formula & system & functional & remark & trap energy ET − EV for the +1/0 transition, with respect to the Si0.5Ge0.5 valence band [eV] & trap energy ET − EV for the 0/-1 transition, with respect to the Si0.5Ge0.5 valence band [eV] \\
\hline
interstitial H near the interface of pseudomorphic Si0.5Ge0.5 on Si(001) & 0.0 Å into the Si from interface 1, bonded to 1 Ge + 1 Si at charge +1, bonded to 1 Si at charge -1 & HISS & one site in one model; a metastable level in HSE06; the same calculation in HSE06 missed its lab check & 0.67 & 0.22 \\